Calculated properties

Mg_Al at the Al-terminated θ-CuAl2(001)/TiN(001) coincidence interface, one impurity atom per 0.72 nm², near-coincidence match of 1:4 surface cells, in-plane rotation 0°, misfit accommodated by straining TiN 0.3% and 0.3% by PBEsol (remark: the same calculation in r2SCAN missed its lab check; an idealized interface, with no sites tried inside the TiN) -> Rice-Wang ΔW_sep per solute, solute retained on the cleaved TiN surface (< 0 embrittling) 1.77 eV
gaseous SnCl3(OEt), name: trichloro(ethoxo)tin by binary-encounter-Bethe (BEB) theory on G0W0 levels//ωB97X-D3(BJ) (remark: not checked against measurements) -> total EI cross section (12 eV) 0.101 Å², total EI cross section (15 eV) 2.21 Å², total EI cross section (20 eV) 7.08 Å², total EI cross section (30 eV) 13.9 Å², total EI cross section (50 eV) 19.4 Å², total EI cross section (70 eV) 20.5 Å²
indium gallium oxide (amorphous, 1 In per 2 Ga), Ga atom (neighbours O at 1.80, 1.92 and 1.92 Å; H at 1.55 Å; nearest metal Ga at 2.85 Å; 1.55 Å from the defect) at an O vacancy holding one H (charge -1; as H on metal; the missing O was bonded to 2 In and 1 Ga; nearest metals In at 1.9 Å, In at 1.9 Å, Ga at 1.9 Å, In at 3.3 Å and Ga at 3.5 Å) by HSE06 ΔSCF on r2SCAN geometries (remark: not checked against measurements; a learned potential made the glass; metals trap two of the electrons, and in HSE06 such forms are almost never as stable as charge +1; without the cell's charged background, about 0.2 eV higher per unit of positive charge) -> Ga 2p core-level shift (CLS) from the mean Ga binding energy in the pristine film -0.05 eV
Ru(hfac)2(CO)2 adsorbed on Ru(0001) precovered with 12.6 Si per nm², 1.59 nm² cell, hfac: hexafluoroacetylacetonate by rev-vdW-DF2 (remark: this method missed its lab check on clean surfaces; an adsorbed state may be short-lived; the layer has a lower arrangement that the search missed; the search may have missed a lower arrangement of the layer; the clean surface was searched harder than the layer) -> ΔΔE_ads vs. clean surface (positive = weaker binding) 2.16 eV